Computed values

Within r²SCAN, the N_B–Be_B pair in h-boron nitride (space group P63/mmc) (at the experimental lattice parameters, charge state -1) (remark: such values missed their lab check) is found to have an initial-state N 1s binding-energy shift from the perfect crystal (one atom 0.8 Å from the defect's centre) of -1.03 eV, an initial-state N 1s binding-energy shift from the perfect crystal (one atom 1.3 Å from the defect's centre) of 2.58 eV, an initial-state N 1s binding-energy shift from the perfect crystal (one atom 1.9 Å from the defect's centre) of 0.27 eV, an initial-state N 1s binding-energy shift from the perfect crystal (one atom 2.0 Å from the defect's centre) of -2.46 eV, an initial-state N 1s binding-energy shift from the perfect crystal (one atom 2.6 Å from the defect's centre) of 0.40 eV and an initial-state N 1s binding-energy shift from the perfect crystal (one atom 2.7 Å from the defect's centre) of -2.41 eV.
The Zn_Al–Y_Al pair in wurtzite aluminum nitride (space group P63mc) (defect charge of -1) was studied in r²SCAN (remark: such values missed their lab check), where its initial-state N 1s binding-energy shift from the perfect crystal (one atom 1.4 Å from the defect's centre) equals -1.15 eV, its initial-state N 1s binding-energy shift from the perfect crystal (one atom 2.3 Å from the defect's centre) equals -1.03 eV, its initial-state N 1s binding-energy shift from the perfect crystal (mean over 2 atoms 2.5 Å from the defect's centre) equals -0.81 eV, its initial-state N 1s binding-energy shift from the perfect crystal (mean over 2 atoms 3.3 Å from the defect's centre) equals -0.87 eV, its initial-state N 1s binding-energy shift from the perfect crystal (one atom 3.4 Å from the defect's centre) equals -0.86 eV and its initial-state N 1s binding-energy shift from the perfect crystal (one atom 4.4 Å from the defect's centre) equals 0.07 eV.